Computed values

Crystal, Case, Theory, Remark, Result
aqueous reaction of water with the HfO2 model cluster Hf(OH)3-OHf(OH)3 that breaks the Hf–O bond, "1 additional explicit water molecule(s), neat water, hydrolysis pathway", ωB97M-V/SMD//B3LYP-D4, "this method missed its lab check; includes the metal's uptake of water; the metal may hold too few waters; forms with a further bridge, which can be much lower, were left out", electronic energy change on forming the reactant complex from the isolated reactants -93.8 kJ/mol; relative electronic energy of the Hf–O cleavage transition state (separated reactants as zero) -45.5 kJ/mol; electronic energy of the exit-channel complex relative to the separated-reactant asymptote -46.4 kJ/mol
aqueous cleavage of the Al-O bond of Al(OH)2(H2O)-OSi(OH)3 (a cluster model of a silicate of Al) by two HF, "3 extra explicit H2O, [preassociated etchant] = 1 M, via initial coordination of the entering group to the metal", ωB97M-V/SMD//B3LYP-D4, "this method missed its lab check; includes the metal's uptake of water; the metal may hold too few waters; forms with a further bridge, which can be much lower, were left out", "electronic energy change on forming the reactant complex from the isolated reactants -124.9 kJ/mol; ΔE_elec of Int1 (incoming non-aqua ligand coordinated to the metal, bond not yet cleaved) relative to infinitely separated reactants -166.2 kJ/mol"
the aqueous cleavage of the Ta-O bond of TaO(OH)2-OTaO(OH)2 (a cluster model of Ta2O5) by H3PO4, "no further explicit waters, etchant at 1 mol/L, a path on which the metal first binds the new group", ωB97M-V/SMD//B3LYP-D4, "this method missed its lab check; includes the metal's uptake of water; the metal may hold too few waters; forms with a further bridge, which can be much lower, were left out", "electronic energy change on forming the reactant complex from the isolated reactants -68.2 kJ/mol; ΔE_elec of TS1 (Ta-O formation) vs. separated reactants -62.3 kJ/mol; ΔE_elec of Int1 (incoming non-aqua ligand coordinated to the metal, bond not yet cleaved) relative to infinitely separated reactants -116.7 kJ/mol; relative electronic energy of TS2 (Ta–O bond forming, separated reactants = 0) -94.5 kJ/mol; electronic energy, with respect to the isolated reactants, of the second intermediate with the bond unbroken and a new group other than H2O bound to the metal centre -139.6 kJ/mol; electronic energy of the tantalum–oxygen bond cleavage transition state (TS3) referenced to the infinitely separated reactants -79.4 kJ/mol"
aqueous oxidation of the Ge-H bond of GeH(SiH3)2-H (a SiGe cluster model) by H2O2 with NH3, "3 additional explicit water molecules, 1 M preassociated etchant, single-step oxidation", ωB97M-V/SMD//B3LYP-D4, this method missed its lab check, electronic energy change on forming the reactant complex from the isolated reactants -25.1 kJ/mol; electronic energy of the exit-channel complex relative to the separated-reactant asymptote -382.1 kJ/mol
aqueous oxidation of the Ge-Ge bond of GeH3-GeH3 (a cluster model of germanium) by ClO⁻, "one-step oxidation pathway at c_etchant = 1 M, model with 3 additional explicit H₂O", ωB97M-V/SMD//B3LYP-D4, this method missed its lab check, "electronic energy change on forming the reactant complex from the isolated reactants -21.0 kJ/mol; electronic energy of the transition state relative to the separated reactants (2 Ge-O bonds form, Ge-Ge breaks and O-Cl breaks) 66.9 kJ/mol; electronic energy of the exit-channel complex relative to the separated-reactant asymptote -374.4 kJ/mol"
aqueous cleavage of the Ge-O bond of Ge(GeH3)3-OGeH3 (a cluster model of germanium's native oxide) by HF with H3O⁺, "microsolvated by 3 additional H2O, c(preassociated etchant) = 1 mol/L, associative path", ωB97M-V/SMD//B3LYP-D4, this method missed its lab check; a structure keeps a stray imaginary mode, electronic energy change on forming the reactant complex from the isolated reactants -64.7 kJ/mol
"aqueous oxidation of the Ge-Si bond of GeH2-Si on an edge of a ten-atom cage cut from silicon and capped with H, as on a (100) face, with Si elsewhere (a cluster model of SiGe) by peracetic acid", "extra explicit H2O: 3, etchant: 1 mol/L, reaction type: multistep oxidation", ωB97M-V/SMD//B3LYP-D4, this method missed its lab check, "electronic energy change on forming the reactant complex from the isolated reactants -34.3 kJ/mol; ΔE_elec of TS1 (Si-O formation) vs. separated reactants 44.4 kJ/mol; E(Int) − E(separated reactants), bond intact 43.5 kJ/mol; electronic energy of the second transition state relative to the separated reactants (Ge-O forms, Ge-Si breaks, O-O breaks and H transfer) 60.4 kJ/mol; electronic energy of the exit-channel complex relative to the separated-reactant asymptote -437.9 kJ/mol"
attack of aqueous HF on SiH(SiH3)(OH)–H (molecular model of Si) with Si–H bond rupture, "associative attack at 1 molar etchant, with 3 more water molecules included explicitly", ωB97M-V/SMD//B3LYP-D4, this method missed its lab check, "electronic energy change on forming the reactant complex from the isolated reactants -28.8 kJ/mol; Eel(TS1) − Eel(separated reactants) for Si–F bond formation with 2 H transfers -0.3 kJ/mol; E_elec rel. to isolated reactants (INT, adduct) 0.8 kJ/mol; electronic energy of TS2 (Si–H bond cleavage and H transfer) relative to separated reactants 20.9 kJ/mol; electronic energy of the exit-channel complex relative to the separated-reactant asymptote -104.2 kJ/mol"